Simulation summary

a Si vacancy near the interface of SiO2 on 4H-SiC(1-100), 0.2 Å into the 4H-SiC from interface 2, at a site bonded to 3 C + 1 O | TASK (remark: one site in one model; a metastable level in HSE06; the defect moves or rebonds away from this site; a broken-symmetry spin state; the same calculation in HSE06 missed its lab check) | transition level above valence band of 4H-SiC (0/-1) 1.03 eV
a Si vacancy near the interface of Al2O3 on 4H-SiC(0001), 5.9 Å into the 4H-SiC from interface 1, the Si face, (0001), of 4H-SiC against Al2O3, at a site bonded to 4 C | DFT-r2SCAN (remark: one site in one model; one charge is only metastable; the same calculation in HSE06 missed its lab check) | transition level above valence band of 4H-SiC (-3/-4) 2.82 eV